Computed values

r²SCAN+rVV10//rev-vdW-DF2 run on dissociation of adsorbed SiClOCH(CH3)2 into adsorbed SiOCH(CH3)2 and adsorbed Cl on the Si-terminated (021) surface of C49-TiSi2 (indexed with a < c < b) (remark: not checked against measurements) finished: reaction energy (each species adsorbed separately) = -0.62 eV